DFT results

| Crystal | Space group | Case | Theory | Calculated VBM–CBM gap [eV] |
|---|---|---|---|---|
| Mg2SeTe | R-3m, no. 166 | +1% strain along [1-100], no Poisson relaxation | DFT (PBEsol) | 0.4 |